- monoclinic Co-Pt-Ni-Al compound CoPt2NiAl4 (space group Pm, No. 6): r2SCAN atomic volume 13.2 Å³/atom
- tetragonal hafnium niobium titanium carbide Hf2Nb2TiC5 (space group I4mm, No. 107): PET-OMat-S (machine-learned potential) formation energy -0.79 eV per atom
- hexagonal tantalum titanium nitride Ta2TiN3 (space group P-6, No. 174): PET-OMat-S (machine-learned potential) bulk modulus B0 261 GPa
- TiGe (space group P63/mmc): PBE formation energy -0.42 eV per atom
- trigonal SSe3V2 (space group P3m1, No. 156), +1% biaxial strain in the (0001) plane: PBE mean density of states in a window of roughly ±0.2 eV centred on EF 0.396 states/eV per atom, spin polarisation near the Fermi level -35.95 %, largest local magnetic moment (spin contribution) 0.810 Bohr magnetons
- In2GeSiO7 (space group Cm), +2.4% biaxial strain in the (001) plane: PBE cell parameter a 6.882 Å, cell parameter along the b axis 9.076 Å, unit-cell edge length c 4.790 Å, crystal density 5.055 g/cc, mean distance to the closest neighbouring atom 1.781 Å, minimum first-shell distance around Ge 1.751 Å
- trigonal lanthanum yttrium aluminum oxide La2YAl3O9 (space group P-3m1, No. 164), -0.8% uniaxial strain along [11-20]: r2SCAN atomic volume 10.5 Å³/atom
- tetragonal O4SiSn (space group I41md, No. 109), +2.4% biaxial strain in the (001) plane, other dimensions held: r²SCAN+rVV10 direction-averaged hole mass mh (harmonic mean) 1.517 m_0